Simulation summary

When a neutral vacancy on the Hg sublattice in cadmium mercury zinc selenide CdHgZnSe3 in Imm2, No. 44 (30-atom cell) is calculated with PBE (remark: doubtful: the moment doesn't fit the electron count, so bands are partly filled on this k-mesh), the cell spin magnetic moment is 1.199 μ_B and the highest spin moment of any atom is 0.194 μ_B.
We ran LDA on the manganese rhodium phosphide MnRhP4 in P2/m, No. 10 and found that its minimum atomic pair distance r_min is 2.190 Å.
When TlBaSiH (11-20) in P3m1, No. 156 (6.8 Å film) is calculated with HSE06@PBE, the calculated band gap is 0.58 eV.
When C substituting for N in rock-salt TiN in Fm-3m (1 in 16) is calculated with PBE+rVV10L, the D(E) averaged from about 0.4 eV below to about 0.4 eV above EF is 0.407 states/eV per atom.
We ran rev-vdW-DF2 on ordered YIn0.5Ga1.5N3 in P31m, No. 157 (remark: doubtful: it includes the strain energy of another functional's geometry) and found that its energy relative to the composition-weighted average of InGaN2 and YGaN2 in their P3m1 forms is 0.577 meV per atom.
We ran r²SCAN+D3(BJ) on ordered MoS1.5Te0.5 in Cm, No. 8 and found that its atomic volume is 19.8 Å³/atom.
We ran PBEsol on B incorporated on the N sublattice in ordered Ta0.5Nb0.5N in P-6, No. 174 (1 in 18) and found that its D(E) averaged from about 0.4 eV below to about 0.4 eV above EF is 0.127 states/eV per atom.
When a neutral O vacancy (site 1 of 5) in Mn2SnMoO7 in Cm (33-atom cell, from the pure elements) is calculated with PBE (remark: doubtful: it includes the strain energy of another functional's geometry), the defect formation energy is 2.23 eV.
When intermetallic Co6Pd (100) in C2/m, No. 12 (4.2 Å film) is calculated with MACE-MPA-0 (machine-learned potential), the surface energy is 2.23 J/m².
When CdSiNSb (11-20) in P3m1, No. 156 (9.8 Å film) is calculated with LDA (remark: doubtful: it includes the strain energy of another functional's geometry), the surface energy is 0.45 J/m².
We ran PBEsol on Se incorporated on the S sublattice in NiSbS in P213, No. 198 (1 in 8) and found that its D(E) averaged from about 0.4 eV below to about 0.4 eV above EF is 0.434 states/eV per atom.
We ran LDA on Ga substituting for Zn in NaZnSb in P4/nmm (1 in 8) (remark: doubtful: it includes the strain energy of another functional's geometry) and found that its substitutional energy is 0.03 eV.